Computed values

isolated Se atom on free-standing pristine single-layer 1H-MoS₂ by transition-state theory on r2SCAN+rVV10 (remark: not checked against measurements; bonds of the sheet break open; the guest pulls one of the sheet's atoms from its place; the atom probably desorbs more easily than it passes; rough, by a factor of ten or more; no tunnelling) => decimal logarithm of the 25 °C crossing rate in s⁻¹ over the through-sheet barrier from the as-landed state -106.1, decadic log of the Arrhenius prefactor (s⁻¹) for penetration from where it lands at 25 °C 11.4, decimal logarithm of the 400 °C crossing rate in s⁻¹ over the through-sheet barrier from the as-landed state -40.6, decadic log of the Arrhenius prefactor (s⁻¹) for penetration from where it lands at 400 °C 11.4